Simulation summary

La$_4$P$_3$Se in Cmmm, #65 by r²SCAN+rVV10 -> calculated density 5.44 g/cm^3, signed distance to the hull of all other phases (positive above) 0 meV atom⁻¹, cohesive energy (E$_{coh}$) 5.77 eV per atom, density of states at the Fermi level 0.25 per eV per atom